DFT results

When TiSn₂S₃Se₃ [Cm] is calculated with r2SCAN+rVV10, the ⟨d⟩ from the Ti site to its 6 NNs is 2.535 Å.